## TaSi2 thermal ALD with alternating TaBr5 and Si3H8 pulses, TaBr5 first, on Si-terminated TaSi2(10-12), doses: 10 Pa for 2 s then 100 Pa for 10 s, with 5 s purges
a mean-field microkinetic model on optB88-vdW//rev-vdW-DF2 (worse than guessing on published processes) results
remark: this model missed its lab check; some by-products' volatility is assumed; saturation is unsure, as dense layers rebuild the surface; a dose's limit may be the assumed depth at some temperatures; near this end, the outcome rests on a by-product's vapour pressure, which is very unsure
lower bound of the atomic layer deposition temperature window, scanned over 50–400 °C: 225 °C

## two-step thermal ALD of TiSi2 (TiBr4 → SiH4) on the Si-terminated (021) face of C49-TiSi2 (axis convention a < c < b), doses: 10 Pa for 2 s then 100 Pa for 10 s, with 5 s purges
a mean-field microkinetic model on r2SCAN+rVV10//rev-vdW-DF2 (worse than guessing on published processes) results
remark: this model missed its lab check; some by-products' volatility is assumed
lower bound of the atomic layer deposition temperature window, scanned over 50–400 °C: 325 °C
upper bound of the ALD temperature window, 50–400 °C scan: 400 °C

## NiSi2 thermal ALD with alternating Ni(CO)4 and Si2H6 pulses, Ni(CO)4 first, on Si-terminated NiSi2(111), doses: 10 Pa for 2 s then 100 Pa for 10 s, with 5 s purges
a mean-field microkinetic model on r2SCAN+rVV10//rev-vdW-DF2 (worse than guessing on published processes) results
remark: this model missed its lab check; growth from the precursor alone may be false; the model has no sink for the precursor's carbon, so any that stays limits growth
lower bound of the atomic layer deposition temperature window, scanned over 50–400 °C: 250 °C

## thermal ALD of Ru on Ru(0001) from Ru(C6H6)(chd), then O2, then CH3OH, doses: 10 Pa for 2 s then 100 Pa for 10 s then 100 Pa for 10 s, with 5 s purges, chd: 1,3-cyclohexadiene
a mean-field microkinetic model on rev-vdW-DF2 (worse than guessing on published processes) results
remark: this model missed its lab check; the model has no sink for the precursor's carbon, so any that stays limits growth; rests on which adsorbates are assumed to crowd each other; the precursor may go on decomposing, so the real window may end far lower; the film may be impure
lower bound of the atomic layer deposition temperature window, scanned over 50–400 °C: 150 °C

## thermal ALD of Ir on Ir(111) from Ir(CH2CHCH2)3, then H2O2, doses: 10 Pa for 2 s then 100 Pa for 10 s, with 5 s purges
a mean-field microkinetic model on rev-vdW-DF2 (worse than guessing on published processes) results
remark: this model missed its lab check; the precursor already loosens a ligand as it lands; the model has no sink for the precursor's carbon, so any that stays limits growth; rests on which adsorbates are assumed to crowd each other; the precursor may go on decomposing, so the real window may end far lower; the film may be impure
lower bound of the atomic layer deposition temperature window, scanned over 50–400 °C: 175 °C

## thermal ALD of IrAl on Al/Ir-terminated IrAl(110) from Ir(CH2CHCH2)(CO)3, then AlI3, then H2, doses: 10 Pa for 2 s then 100 Pa for 10 s then 100 Pa for 10 s, with 5 s purges
a mean-field microkinetic model on r2SCAN+rVV10//rev-vdW-DF2 (worse than guessing on published processes) results
remark: this model missed its lab check; growth from the precursor alone may be false; the model has no sink for the precursor's carbon, so any that stays limits growth
lower bound of the atomic layer deposition temperature window, scanned over 50–400 °C: 200 °C

## thermal ALD cycle Co(CO)3(NO) → purge → Al(CH3)3 → purge → H2 → purge for CoAl on the Al/Co-terminated (110) surface of CoAl, doses: 10 Pa for 2 s then 100 Pa for 10 s then 100 Pa for 10 s, with 5 s purges
a mean-field microkinetic model on RPBE//rev-vdW-DF2 (worse than guessing on published processes) results
remark: this model missed its lab check; growth from the precursor alone may be false; the model has no sink for the precursor's carbon, so any that stays limits growth; saturation is unsure, as dense layers rebuild the surface; near this end, growth that counts as self-limited may still rise with the dose
lower bound of the atomic layer deposition temperature window, scanned over 50–400 °C: 375 °C

## CpCo(CO)2/purge/SiHCl3/purge/H2/purge cycle for thermal CoSi ALD on the Co/Si-terminated CoSi(100) substrate, doses: 10 Pa for 2 s then 100 Pa for 10 s then 100 Pa for 10 s, with 5 s purges
a mean-field microkinetic model on rev-vdW-DF2 (worse than guessing on published processes) results
remark: this model missed its lab check; growth from the precursor alone may be false; the model has no sink for the precursor's carbon, so any that stays limits growth; some by-products' volatility is assumed; rests on which adsorbates are assumed to crowd each other; the precursor may go on decomposing, so the real window may end far lower; the film may be impure
lower bound of the atomic layer deposition temperature window, scanned over 50–400 °C: 350 °C

## thermal ALD of Mo on Mo(321) from MoCl5, then SiH4, doses: 10 Pa for 2 s then 100 Pa for 10 s, with 5 s purges
a mean-field microkinetic model on optB88-vdW//rev-vdW-DF2 (worse than guessing on published processes) results
remark: this model missed its lab check; every site acts as a step edge in the model; some by-products' volatility is assumed; near this end, a gap in growth may be false, as a full layer can jam in the model
lower bound of the atomic layer deposition temperature window, scanned over 50–400 °C: 200 °C

## ABC-type thermal ALD of Rh on Rh(211) (A = Rh(CH2CHCH2)(CO)2, B = O2, C = H2), doses: 10 Pa for 2 s then 100 Pa for 10 s then 100 Pa for 10 s, with 5 s purges
a mean-field microkinetic model on rev-vdW-DF2 (worse than guessing on published processes) results
remark: this model missed its lab check; every site acts as a step edge in the model; the precursor already loosens a ligand as it lands; the model has no sink for the precursor's carbon, so any that stays limits growth; saturation is unsure, as dense layers rebuild the surface; the precursor may go on decomposing, so the real window may end far lower; the film may be impure
lower bound of the atomic layer deposition temperature window, scanned over 50–400 °C: 50 °C

## thermal AB-cycle ALD of MoSi2 (A = MoF6, B = SiH4) on Si-terminated tetragonal MoSi2(112), doses: 10 Pa for 2 s then 100 Pa for 10 s, with 5 s purges
a mean-field microkinetic model on optB88-vdW//rev-vdW-DF2 (worse than guessing on published processes) results
remark: this model missed its lab check; some by-products' volatility is assumed; saturation is unsure, as dense layers rebuild the surface; a dose's limit may be the assumed depth at some temperatures
lower bound of the atomic layer deposition temperature window, scanned over 50–400 °C: 325 °C
upper bound of the ALD temperature window, 50–400 °C scan: 400 °C

## thermal ALD of CoSi2 on Si-terminated CoSi2(111) from CoCp(CO)2, then SiH4, then H2, doses: 10 Pa for 2 s then 100 Pa for 10 s then 100 Pa for 10 s, with 5 s purges
a mean-field microkinetic model on r2SCAN+rVV10//rev-vdW-DF2 (worse than guessing on published processes) results
remark: this model missed its lab check; growth from the precursor alone may be false; the model has no sink for the precursor's carbon, so any that stays limits growth
lower bound of the atomic layer deposition temperature window, scanned over 50–400 °C: 300 °C